DFT results

DFT (LDA) predicts that Ge2As2O [Cmc21] has a lowest optical-branch frequency at the BZ center (negative for an imaginary mode) of 59.07 cm-1.